{"compound": "Mo(C6H6)2 adsorbed on Si-terminated tetragonal MoSi2(112) precovered with 3.6 N(CH3)2 per nm²", "system": "1.65 nm² cell", "method": "rev-vdW-DF2", "largest Mo-C bond length inside the adsorbate [Å]": 2.31, "d_C–C of the adsorbed species [Å]": 1.42}